| Compound | Symmetry | System | Functional | Remark | Result |
|---|---|---|---|---|---|
| Ge<sub>1−x</sub>Sn<sub>x</sub> (x = 0.256) | Fd-3m | random substitutional alloy | r2SCAN meta-GGA | - | formation energy 0.0 eV per atom |
| lutetium tantalate(001) slab | I4<sub>1</sub>/a | outermost layer 2 O, subsurface LuTa, from the bulk band edges | HSE06 hybrid DFT | - | electron affinity 2.7 eV |
| LaNiRuSi2 | I-4m2 | (101) surface, ending in Si over Ru and, on the other side, ending in Si over Ni | r2SCAN meta-GGA | - | mean surface energy 1.68 J/m²; mean tensile surface stress averaged over directions 2.1 N/m |
| HfZrO4 | Pc | Si on Hf's site next to Ta on Hf's site, an ordered alloy | HSE06 hybrid DFT | some electrons of Si_Hf–Ta_Hf(-4) may be the host's own; Si_Hf–Ta_Hf(-4) may not be converged; some electrons of Si_Hf(-2) may be the host's own; some electrons of Ta_Hf(-4) may be the host's own | binding energy (positive if they attract) (Fermi level at the conduction band's bottom) -0.83 eV |